DFT results

Ga3 Ni4 Zr1 (R3̄m, no. 166) by r²SCAN => σ_abs/V for a small spherical nanoparticle in water at λ = 400–700 nm 21 μm²/μm³, σ_abs/V for a small spherical nanoparticle in water at λ = 700–1350 nm 6.4 μm²/μm³
Ca2 Cu4 Ga3 Zn1 (P4̄m2, no. 115) by r²SCAN => σ_abs/V for a small spherical nanoparticle in water at λ = 400–700 nm 28 μm²/μm³, σ_abs/V for a small spherical nanoparticle in water at λ = 700–1350 nm 3.4 μm²/μm³
In1 Mg1 Sc1 Y1 (F4̄3m, no. 216) by r²SCAN => σ_abs/V for a small spherical nanoparticle in water at λ = 400–700 nm 17 μm²/μm³, σ_abs/V for a small spherical nanoparticle in water at λ = 700–1350 nm 4.5 μm²/μm³
TiCu4Zn (Pmmm) by r²SCAN => σ_abs/V for a small spherical nanoparticle in water at λ = 400–700 nm 18 μm²/μm³, σ_abs/V for a small spherical nanoparticle in water at λ = 700–1350 nm 3.8 μm²/μm³